DFT results

At the r2SCAN+rVV10 with HSE06 band edges level, C_As in InAl2As3 (space group #9) (site 4a at 0.13 0.26 0.87) shows a (0/-) thermodynamic transition level above the valence band edge of 0.04 eV and a (0/-) thermodynamic transition level below the conduction band edge of 1.99 eV.

According to HSE06, N on S's site in Mg2CdZnS4 (space group I-42m) has a (2+/+) thermodynamic transition level above the valence band edge of 0.35 eV, a (2+/+) thermodynamic transition level below the conduction band edge of 3.11 eV, a (+/-) thermodynamic transition level above the valence band edge of 1.02 eV and a (+/-) thermodynamic transition level below the conduction band edge of 2.44 eV.

At the DD-RSH-CAM level, H_i in WMoS4 (space group #35) shows a (+/0) thermodynamic transition level above the valence band edge of 1.01 eV, a (+/0) thermodynamic transition level below the conduction band edge of 0.56 eV, a (0/-) thermodynamic transition level above the valence band edge of 1.26 eV and a (0/-) thermodynamic transition level below the conduction band edge of 0.31 eV.

At the r2SCAN with HSE06 band edges level, O_i in orthorhombic Sc2W3O12 (remark: further charges may be stable) shows a (+/0) thermodynamic transition level above the valence band edge of 0.99 eV, a (+/0) thermodynamic transition level below the conduction band edge of 4.76 eV, a (0/2-) thermodynamic transition level above the valence band edge of 3.08 eV and a (0/2-) thermodynamic transition level below the conduction band edge of 2.67 eV.